DFT results

Within dielectric-dependent range-separated hybrid r2SCAN, the (NH)_Se substitutional defect in an isolated InSe monolayer is found to have a most stable charge with Fermi level in mid gap of 0.00 e and an only stable charge of 0.00 e.
BCl3 adsorbed on Mo(321) with an B precoverage of 23.4 nm⁻² (slab cell with a surface area of 1.11 nm²) was studied in rev-vdW-DF2 (remark: this method missed its lab check on clean surfaces; the surface itself rearranges; the layer rearranges into a lower form than its reference; an adsorbed state may be short-lived; the layer has a lower arrangement that the search missed), where its adsorption energy (negative if bound) equals -0.94 eV and its change in adsorption energy from the clean surface (positive if weaker) equals 1.42 eV.
Ti-site Al paired with O-site N (Al_Ti–N_O) in anatase TiO2 (most stable geometry for each charge state) was studied in DD-r2SCAN (remark: not checked against measurements), where its transition level above valence band (+4/+1) equals 2.30 eV, its pressure coefficient of the transition level's height above the valence band (+4/+1) equals -15 meV/GPa and its pressure coefficient of the transition level's depth below the conduction band (+4/+1) equals 13 meV/GPa.
a vacuum-separated ZrO2 (111) slab containing 5 cation planes and constructed from the non-centrosymmetric orthorhombic structure (space group Pca2_1) (P along c, 1 F⁻ added to the P+ surface and 1 H⁺ to the P− surface per 46 Å²) was studied in r2SCAN+rVV10 (remark: not checked against measurements), where its surface stress along the cell's 7.17 Å edge (positive if tensile) equals 4.15 N/m, its surface stress perpendicular to the cell's 7.17 Å edge (positive if tensile) equals 2.85 N/m and its magnitude of the shear surface stress along the cell's 7.17 Å edge equals 0.07 N/m.
An O atom (of a hydroxyl; neighbours Zn at 2.10 Å (which has 5 O), In at 2.23 Å (5 O), Ga at 2.30 Å (4 O); H at 0.970 Å; 0.97 Å from the defect) at interstitial H (charge -1; as a hydroxyl; nearest metals Zn at 2.5 Å, Ga at 2.5 Å, In at 2.7 Å, Ga at 2.8 Å and Ga at 2.8 Å) in amorphous In-Ga-Zn oxide (In:Ga:Zn = 2:2:1) was studied in r²SCAN (remark: such values missed their lab check; a learned potential made the glass; metals trap two of the electrons, and in HSE06 such forms are almost never as stable as charge +1), where its quadrupole coupling C_Q of ¹⁷O equals -5.27 MHz and its field-gradient asymmetry η equals 0.73.
A free-standing wire, 1.71 nm across and running along [100], of cubic NiAl (space group Pm-3m, No. 221) (wire stoichiometry Al28Ni28, 56 atoms in the 1D unit cell) was studied in r²SCAN, where its share of the bulk's bonds lost in the ideal cut (bonds of up to 2.97 Å) equals 14 % and its share of undercoordinated atoms in the ideal cut equals 50 %.
Within HSE06 on r2SCAN geometries, a Zn atom (bonded to 4 O; 3.55 Å from the defect) at an O vacancy (charge 0; the missing O was bonded to 1 In and 3 Zn; nearest metals In at 1.5 Å, Zn at 1.7 Å, Zn at 2.4 Å, Zn at 2.4 Å and In at 3.4 Å) in In-Zn-O in the amorphous phase (In:Zn at. ratio 1:1) (remark: such values missed their lab check; a learned potential made the glass) is found to have a quadrupole coupling C_Q of ⁶⁷Zn of 20.8 MHz.
C on N's site next to a vacancy of O in Si2N2O (space group Cmc21) (charge -1, atom: N with 3 Si at 1.70 to 1.75 Å, 2.8 Å from the defect) was studied in HSE06 ΔSCF on r2SCAN geometries (remark: such values missed their lab check), where its core-level N 1s binding-energy shift (relative to the perfect crystal) equals -0.96 eV.